First-principles data

compound, system, functional, remark, lower bound on log10 S at 400 °C (S being the uptake rate on Cl-terminated SiGe divided by that on SiO2), lower bound on log10 S at 500 °C (S being the uptake rate on Cl-terminated SiGe divided by that on SiO2), lower bound on log10 S at 600 °C (S being the uptake rate on Cl-terminated SiGe divided by that on SiO2), upper bound of the log10 uptake rate on chlorine-terminated SiGe relative to SiO2 at 400 °C, upper bound of the log10 uptake rate on chlorine-terminated SiGe relative to SiO2 at 500 °C, upper bound of the log10 uptake rate on chlorine-terminated SiGe relative to SiO2 at 600 °C
Si0.5Ge0.5(100)-(2×1):Cl with one Cl bonded to each dimer atom versus amorphous SiO2 with 4.1 OH per square nanometre, "initial uptake of SiH3Cl with no inhibitor, partial pressure of the precursor: 10 Pa", transition-state theory on rev-vdW-DF2//r²SCAN+rVV10 (no better than guessing on published processes), "this method missed its lab check on sticking probabilities; first steps on ideal surfaces, not a film's selectivity; one patch of a glass that a learned potential made; the limits are for a further step that takes 1 s or no time; the slab has a lower form; this approach missed its lab check on selectivity; uptake on Cl-terminated SiGe may be too low", -17.1, -16.7, -16.3, -4.6, -4.0, -3.5